DFT results

r2SCAN gives a substitutional Mn impurity at the Fe site (Mn_Fe) in naquite (FeSi) (dopant: Mn, 25%) (remark: doubtful: the cells may be in different spin or electronic states, so their differences needn't come from the stated change) an a of 4.466 angstrom, a ⟨dNN⟩ (dopant site, 13-fold coordination) of 2.558 angstrom and a volumetric strain based on volume per atom of 4.213 %.

PBE predicts that orthorhombic WTiO4 (space group #44) has an a of 3.988 angstrom, a lattice parameter b of 6.227 angstrom, a length of lattice vector c of 8.848 angstrom, a mass per unit volume of 4.469 g/cm³, a mean distance to the closest neighbouring atom of 1.896 angstrom and a min. internuclear distance of 1.855 angstrom.